Calculated properties

r²SCAN + SOC predicts that LiSrSbS3 (P21/c) has a valence spin splitting of 0.00 meV, a valence spin splitting coefficient α of 0.00 eV Å, a conduction spin splitting of 0.00 meV and a conduction spin splitting coefficient α of 0.00 eV Å.